Calculated properties

At the r2SCAN level, a (100) film of MoCo2Pt (about 7 Å thick, with Ir for the outermost Co) shows a net magnetization of 0.38 Bohr magnetons per atom.